First-principles data

## hydroxylated α-cristobalite SiO₂(101) with 4.9 single silanols per nm², reaction O-Hf(C5H5)(NMe2)2* + H2O2 → O-Hf(C5H5)(NMe2)(OOH)* + HNMe2 (co-reactant's ligand exchange; following O-H* + HfCp(NMe2)3 → O-Hf(C5H5)(NMe2)2* + HNMe2; the grafted Hf is bonded to one O of the surface), 1.63 nm² slab cell
r2SCAN+rVV10 results
d(Hf–O) at the TS (bond formed): 2.39 Å
d(H–O) at the TS (bond formed): 1.62 Å
d(H–N) at the TS (bond formed): 1.47 Å
TS bond length of the shorter of the two O–H bonds that are cleaved: 1.00 Å
TS bond length of the longer of the two O–H bonds that are cleaved: 1.09 Å
TS bond length of the Hf–N bond that is cleaved: 2.16 Å